Calculated properties

A surface In atom (bonded to 5 O; 1.3 Å below the adsorbate-free surface's top heavy atom) beside the adsorbed product of the step O-H* + ZrCp(NMe2)3 → O-Zr(C5H5)(NMe2)2* + HNMe2 on bixbyite (Ia-3) In2O3 with a hydroxylated (111) face carrying bridging OH at an areal density of 3.4 nm⁻² (surface coverage 0.56 nm⁻²) was studied in HSE06 ΔSCF on r2SCAN+rVV10 geometries (remark: its lab check passed, but had no case like this; the product may have lower forms), where its core-level In 3d5/2 binding-energy shift (relative to the substrate's own line) equals 0.21 eV.